Calculated properties

MgCu4Sn-type Ni4MgLa
functional: a calculation of the electrons' pair interaction (RPA screening on LDA's bands)
dimensionless screened Coulomb repulsion μ: 0.49

BeCo2Si (Fm-3m)
functional: a calculation of the electrons' pair interaction (RPA screening on LDA's bands)
dimensionless screened Coulomb repulsion μ: 0.27